ordered TiS0.5Se1.5 in C2/m
functional: rVV10
mean distance from the Ti site to its 6 nearest neighbours: 2.549 Å